First-principles data

Task: estimate the r²SCAN+rVV10 result for HNMe2 adsorbed on a free monolayer of MoSe2 (molecular adsorption, coverage 0.66 nm⁻²).
Answer: smallest interatomic distance between non-bonded adsorbate N and surface Se atoms 3.24 Å